Computed values

Formula	System	Theory	Remark	Result
reaction Ti(CH3)Cp2* → Ti(CH3)(Cp)* + (Cp)* on Al-terminated Al3Ti(110)	-	optB88-vdW//rev-vdW-DF2	this method puts whole depositions too far uphill	reaction energy for separately adsorbed reactants and products -0.05 eV
the reaction N2* → 2 N* on Al/Ir-terminated IrAl(110)	-	RPBE//rev-vdW-DF2	not checked against measurements	reaction energy for separately adsorbed reactants and products 1.41 eV
the reaction Si2* → 2 Si* on Rh(211)	-	rev-vdW-DF2	not checked against measurements; an adsorbate's atoms are at most weakly bonded to each other	reaction energy for separately adsorbed reactants and products -0.27 eV
reaction N2H4* → NH2NH* + H* on Ru(0001) precovered with 0.6 cymene per nm²	1.59 nm² cell, cymene: p-cymene	optB88-vdW//rev-vdW-DF2	not checked against measurements	reaction energy for separately adsorbed reactants and products -0.73 eV
SiCl3N(CH3)2* → N(CH3)2* + SiCl3* over Ni-terminated δ-Ni2Si (100) (b < a < c)	-	r2SCAN+rVV10//rev-vdW-DF2	not checked against measurements	reaction energy for separately adsorbed reactants and products -0.44 eV
amorphous Al2O3 with 7.2 OH per nm²	reaction O-H* + Hf(NMe2)4 → O-Hf(NMe2)3* + HNMe2 (Hf(NMe2)4 = tetrakis(dimethylamido)hafnium) at a full inhibitor layer of bis(dimethylamino)dimethylsilane (bound by SiMe2(NMe2)2 + H* → SiC4H12N* + C2H7N; 1.8 per nm²), less one molecule per cell,, 1.11 nm² cell	rev-vdW-DF2//r2SCAN+rVV10	not checked against measurements; one patch of a glass that a learned potential made; other bonds change too; the slab has a lower form	ΔEr for forming the adsorbed products from the non-interacting reactants -2.99 eV; reaction energy including product desorption, relative to the separated reactants -1.47 eV
non-crystalline Si3N4 with 4.3 surface NH2 and 4.3 surface NH per square nanometer	reaction butanal → C4H8O* (in which the surface's Si-N bond parts), surface cell area 1.16 nm²	rev-vdW-DF2//r2SCAN+rVV10	not checked against measurements; its edge-sharing tetrahedra may be unusually reactive; one patch of a glass that a learned potential made; the slab has a lower form	ΔEr for forming the adsorbed products from the non-interacting reactants -1.47 eV
elementary step *Ni(CH3C(O)CHC(CH2)O)(acac) → *Ni(acac) + *CH3C(O)CHC(CH2)O over Ni(111)	acac: acetylacetonate	optB88-vdW//rev-vdW-DF2	this method puts whole depositions too far uphill	reaction energy for separately adsorbed reactants and products 0.54 eV
elementary step MoI2* → MoI* + I* on O-covered Mo(110) with 6.2 preadsorbed O atoms per nm²	supercell area of 1.12 nm²	RPBE//rev-vdW-DF2	this method puts whole depositions too far uphill; the layer rearranges into a higher form than its reference, and a lower one may exist	reaction energy for separately adsorbed reactants and products 0.45 eV
Si0.5Ge0.5(100)-p(2×2) (bare surface, buckled dimers)	reaction Ge2H6 → GeH3* + GeH3*, surface cell area 1.22 nm²	HSE06-D3(BJ)//r2SCAN+rVV10	not checked against measurements; one random arrangement of the alloy	ΔEr for forming the adsorbed products from the non-interacting reactants -2.38 eV
(2×1)-reconstructed Si(100) carrying one Cl on every dimer atom	etch step Cl(g) → Cl (on its neighbour Si), with the surface's Ge-Si (the named bond) parted (the first reaction of Cl• near the Ge-Si dimer bond of (*Si)2(*SiCl)GeCl; Ge in place of the reacting Si atom), 1.18 nm² supercell	r2SCAN+rVV10	not checked against measurements; the path was followed in a higher electronic state; without the halogen atom's spin-orbit coupling	reaction energy relative to the separated reactants -1.71 eV
CH3CH(CH3)OH(ads) → CH3C(CH3)OH(ads) + H(ads) on the Cu(111) surface	-	r2SCAN+rVV10//rev-vdW-DF2	not checked against measurements	reaction energy for separately adsorbed reactants and products 0.82 eV
amorphous SiO2 with 4.1 OH per nm²	reaction Ru(PhEt)(Et-chd) → Ru(PhEt)* + Et-chd (Ru(PhEt)(Et-chd) = (1-ethyl-1,4-cyclohexadiene)(ethylbenzene)ruthenium) at a full inhibitor layer of (dimethylamino)trimethylsilane (bound by SiMe3(NMe2) + H* → SiC3H9* + C2H7N; 2.8 per nm²), less one molecule per cell,, 1.45 nm² cell	rev-vdW-DF2//r2SCAN+rVV10	not checked against measurements; a spectator ligand has slipped on or left its metal; one patch of a glass that a learned potential made; the slab has a lower form	reaction energy including product desorption, relative to the separated reactants 2.22 eV
reaction SiN(CH3)2* → N(CH3)2* + Si* on Si-terminated hexagonal MoSi2(10-11)	-	r2SCAN+rVV10//rev-vdW-DF2	not checked against measurements	reaction energy for separately adsorbed reactants and products -0.04 eV
rutile TiO2(110) after chlorination to a terminal Cl density of 2.6/nm² and a bridging Cl density of 2.6/nm²	etch step *TiCl2 + HCl(g) → *TiCl2-Cl + H (on 1 O) (HCl splitting its H-Cl bond), Ti–O = 1.83/1.84/1.96/2.01 Å and Ti–Cl = 2.47/2.50 Å for one Ti of the site before the step, 1.15 nm² supercell	ωB97M-V//r2SCAN+rVV10	not checked against measurements; includes the strain of a crowded layer; other bonds change too; sensitive to the slab's thickness; the product isn't quite the equation's	reaction energy relative to the separated reactants -0.22 eV
elementary step CHCHCCHO* + O* → CHCHCCO* + OH* on Ir(111)	-	r2SCAN+rVV10//rev-vdW-DF2	not checked against measurements	reaction energy for separately adsorbed reactants and products 0.28 eV